Computed values

Compound & Case & Method & Remark & Result \\
\hline
amorphous In-Ga oxide (In:Ga = 2:1) & In atom (bonded to 5 O and 1 H; to 5 O without the defect; 2.28 Å from the defect) at interstitial H (charge -1; as H on metal; nearest metals Ga at 1.6 Å, In at 2.3 Å, In at 2.9 Å, In at 3.5 Å and In at 3.6 Å) & r2SCAN meta-GGA & such values missed their lab check, which had only other elements; a learned potential made the glass; usually not the lowest form at this charge; includes a lasting rearrangement of the glass; the sign means little, as η is near 1 & QCC C_Q for In-115 280 MHz; asymmetry parameter of the nuclear quadrupole interaction 0.95 \\
amorphous In-Ga-Zn-O (In:Ga:Zn = 3:2:1) & In atom (bonded to 6 O; 3.85 Å from the defect) at an O vacancy holding two H (charge 0; as two H on metals; the missing O was bonded to 2 In and 1 Ga; nearest metals Ga at 2.0 Å, In at 2.0 Å, In at 2.2 Å, Ga at 3.2 Å and Ga at 3.4 Å) & HSE06 on r²SCAN geometries & such values missed their lab check, which had only other elements; a learned potential made the glass & QCC C_Q for In-115 -124 MHz \\
amorphous In-Zn-O with In:Zn = 5:1 & In atom (bonded to 5 O at 2.07 to 2.20 Å), melt-quench model no. 6, without defects & LAK on r²SCAN geometries & such values missed their lab check, which had only other elements; a learned potential made the glass & QCC C_Q for In-115 -140 MHz \\
amorphous In-Ga-Zn-O (In:Ga:Zn = 3:1:1) & In atom (bonded to 5 O; 3.51 Å from the defect) at an O vacancy (charge +2; the missing O was bonded to 2 In and 1 Ga; nearest metals Ga at 2.1 Å, In at 2.2 Å, In at 2.3 Å, In at 3.2 Å and Zn at 3.3 Å) & LAK on r²SCAN geometries & such values missed their lab check, which had only other elements; a learned potential made the glass; includes a lasting rearrangement of the glass & QCC C_Q for In-115 -252 MHz \\
amorphous In-Zn-O with In:Zn = 2:1 & In atom (bonded to 6 O; 3.83 Å from the defect) at interstitial H (charge -1; as a hydroxyl; nearest metals In at 2.4 Å, In at 2.5 Å, Zn at 2.6 Å, In at 2.7 Å and In at 2.8 Å) & LAK on r²SCAN geometries & such values missed their lab check, which had only other elements; a learned potential made the glass; it may ionize in a larger cell; metals trap two of the electrons, and in HSE06 such forms are almost never as stable as charge +1; includes a lasting rearrangement of the glass; the sign means little, as η is near 1 & QCC C_Q for In-115 -88 MHz \\
amorphous In-Ga-O with In:Ga = 3:1 & In atom (bonded to 5 O and 1 H; to 5 O without the defect; 2.38 Å from the defect) at two interstitial H from a split H2 (charge 0; as one H on metal and a hydroxyl; the metals nearest to either H are In at 1.9 Å, In at 2.4 Å, Ga at 2.4 Å, In at 2.5 Å and In at 2.9 Å) & r2SCAN meta-GGA & such values missed their lab check, which had only other elements; a learned potential made the glass & QCC C_Q for In-115 250 MHz; asymmetry parameter of the nuclear quadrupole interaction 0.75 \\
amorphous In-Ga-O with In:Ga = 1:1 & In atom (bonded to 6 O; 3.18 Å from the defect) at interstitial H (charge -1; as H on metal; nearest metals In at 1.8 Å, In at 2.1 Å, Ga at 2.7 Å, In at 3.2 Å and Ga at 3.4 Å) & LAK on r²SCAN geometries & such values missed their lab check, which had only other elements; a learned potential made the glass; usually not the lowest form at this charge; includes a lasting rearrangement of the glass & QCC C_Q for In-115 207 MHz \\
amorphous In-Ga-Zn-O (In:Ga:Zn = 2:1:3) & In atom (bonded to 6 O; 3.67 Å from the defect) at interstitial H (charge -1; as H on metal; nearest metals Zn at 1.7 Å, In at 1.9 Å, Zn at 2.9 Å, Zn at 3.4 Å and Ga at 3.5 Å) & r2SCAN meta-GGA & such values missed their lab check, which had only other elements; a learned potential made the glass; usually not the lowest form at this charge; includes a lasting rearrangement of the glass & QCC C_Q for In-115 -115 MHz; asymmetry parameter of the nuclear quadrupole interaction 0.39 \\
amorphous In-Zn-O with In:Zn = 1:2 & In atom (with a share of the trapped electrons; neighbours O at 2.11, 2.16, 2.24 and 2.26 Å; nearest metal In at 2.98 Å; 3.97 Å from the defect) at interstitial H (charge -1; as a hydroxyl; nearest metals Zn at 2.7 Å, In at 2.7 Å, Zn at 2.8 Å, Zn at 3.1 Å and Zn at 3.1 Å) & HSE06 on r²SCAN geometries & such values missed their lab check, which had only other elements; a learned potential made the glass; it may ionize in a larger cell; metals trap two of the electrons, and in HSE06 such forms are almost never as stable as charge +1; includes a lasting rearrangement of the glass & QCC C_Q for In-115 293 MHz; asymmetry parameter of the nuclear quadrupole interaction 0.49 \\
amorphous In-Ga-Zn-O (In:Ga:Zn = 2:3:1) & In atom (with a share of the trapped electrons; neighbours O at 2.12, 2.19, 2.32 and 2.59 Å; nearest metal Ga at 2.76 Å; 2.91 Å from the defect) at interstitial H (charge -1; as a hydroxyl; nearest metals In at 2.6 Å, In at 2.7 Å, In at 2.7 Å, In at 2.8 Å and In at 2.9 Å) & LAK on r²SCAN geometries & such values missed their lab check, which had only other elements; a learned potential made the glass; it may ionize in a larger cell; metals trap two of the electrons, and in HSE06 such forms are almost never as stable as charge +1; includes a lasting rearrangement of the glass & QCC C_Q for In-115 -406 MHz; asymmetry parameter of the nuclear quadrupole interaction 0.85 \\
amorphous In2O3 & In atom (neighbours O at 2.16, 2.19, 2.21, 2.24 and 2.36 Å; H at 1.94 Å; nearest metal In at 2.96 Å; 1.94 Å from the defect) at interstitial H (charge -1; as H on metal; nearest metals In at 1.9 Å, In at 2.1 Å, In at 2.9 Å, In at 3.3 Å and In at 3.4 Å) & r2SCAN meta-GGA & such values missed their lab check, which had only other elements; a learned potential made the glass; usually not the lowest form at this charge & QCC C_Q for In-115 205 MHz; asymmetry parameter of the nuclear quadrupole interaction 0.71 \\
amorphous In-Ga-O with In:Ga = 1:2 & In atom (neighbours O at 2.02, 2.07, 2.17, 2.18 and 2.24 Å; nearest metal Ga at 3.08 Å; 3.07 Å from the defect) at an O vacancy (charge +2; the missing O was bonded to 1 In and 2 Ga; nearest metals Ga at 2.4 Å, In at 2.5 Å, Ga at 2.5 Å, In at 3.1 Å and Ga at 3.6 Å) & HSE06 on r²SCAN geometries & such values missed their lab check, which had only other elements; a learned potential made the glass; includes a lasting rearrangement of the glass & QCC C_Q for In-115 -253 MHz; asymmetry parameter of the nuclear quadrupole interaction 0.41 \\
amorphous In-Ga-Zn-O (In:Ga:Zn = 4:1:1) & In atom (bonded to 6 O; 3.60 Å from the defect) at an O vacancy (charge +2; the missing O was bonded to 4 In; nearest metals In at 2.2 Å, In at 2.5 Å, In at 2.5 Å, In at 2.6 Å and In at 3.1 Å) & HSE06 on r²SCAN geometries & such values missed their lab check, which had only other elements; a learned potential made the glass; the sign means little, as η is near 1 & QCC C_Q for In-115 -148 MHz \\
amorphous In-Zn-O with In:Zn = 1:5 & In atom (with a share of the trapped electrons; neighbours O at 2.03, 2.26, 2.27 and 2.37 Å; nearest metal Zn at 2.72 Å; 5.41 Å from the defect) at interstitial H (charge -1; as a hydroxyl; nearest metals Zn at 2.4 Å, Zn at 2.4 Å, Zn at 2.6 Å, Zn at 2.8 Å and In at 2.9 Å) & r2SCAN meta-GGA & such values missed their lab check, which had only other elements; a learned potential made the glass; it may ionize in a larger cell; metals trap two of the electrons, and in HSE06 such forms are almost never as stable as charge +1 & QCC C_Q for In-115 -346 MHz; asymmetry parameter of the nuclear quadrupole interaction 0.32 \\
amorphous InGaZnO4 & In atom (bonded to 5 O; 3.63 Å from the defect) at interstitial H (charge +1; as a hydroxyl; nearest metals In at 2.5 Å, Zn at 2.5 Å, Zn at 2.5 Å, Ga at 2.8 Å and Zn at 3.1 Å) & LAK on r²SCAN geometries & such values missed their lab check, which had only other elements; a learned potential made the glass & QCC C_Q for In-115 -179 MHz \\
amorphous In-Ga-Zn oxide (In:Ga:Zn = 1:3:6) & In atom (bonded to 5 O; 3.08 Å from the defect) at interstitial H (charge -1; as H on metal; nearest metals Zn at 1.7 Å, Ga at 1.9 Å, Ga at 2.8 Å, In at 2.8 Å and Zn at 2.9 Å) & r2SCAN meta-GGA & such values missed their lab check, which had only other elements; a learned potential made the glass; usually not the lowest form at this charge & QCC C_Q for In-115 109 MHz; asymmetry parameter of the nuclear quadrupole interaction 0.37 \\